(0 0 1)-oriented orthorhombic AlAs₃Ba₃ surface (Cmce) | r²SCAN | E_vac − E_VBM 2.91 eV
(1 0 4)-oriented triclinic Ni₆O₇ surface (P1̄) | r²SCAN | E_vac − E_VBM 5.08 eV
(0 0 1)-oriented triclinic Cr₂Na₂O₇ surface (P1̄), ISPIN = 1 | r²SCAN | E_vac − E_VBM 8.02 eV
(1 1 3̄)-oriented monoclinic La₂O₆SnZn surface (P2₁/c) | r²SCAN | E_vac − E_VBM 6.04 eV
SrZnO2 (Pnma), (101) surface | r²SCAN | E_vac − E_VBM 4.26 eV
(112̄0)-oriented rhombohedral AlAsCdSe surface (R3m) | r²SCAN+rVV10 | E_vac − E_VBM 5.79 eV
(1 0 0)-oriented orthorhombic FIn surface (Pbcm) | r²SCAN+rVV10 | E_vac − E_VBM 4.46 eV
Ca(OH)2 (P-3m1), (0001) surface | r²SCAN+rVV10 | E_vac − E_VBM 5.11 eV
(0 1 1)-oriented orthorhombic AsCsO₆Te surface (Imma) | r²SCAN | E_vac − E_VBM 4.81 eV
(1 2 0)-oriented orthorhombic KO₃V surface (Pbcm) | r²SCAN+rVV10 | E_vac − E_VBM 7.20 eV
(0 0 1)-oriented orthorhombic C₂N₂S surface (Cmce) | r²SCAN+rVV10 | E_vac − E_VBM 7.34 eV
(1 1 0)-oriented orthorhombic NaO₃Ta surface (Pnma) | r²SCAN | E_vac − E_VBM 5.40 eV
(1 1 2̄)-oriented monoclinic Li₄N₆Si₂Sr₃ surface (C2/m) | r²SCAN+rVV10 | E_vac − E_VBM 2.66 eV
(1 1 1)-oriented monoclinic perovskite BiO₃Sc surface | r²SCAN | E_vac − E_VBM 5.51 eV
(1 3 0)-oriented orthorhombic CaO₃Pt surface (Cmcm) | r²SCAN | E_vac − E_VBM 4.27 eV
RuTe2 (Pa-3), (100) surface | r²SCAN | E_vac − E_VBM 5.04 eV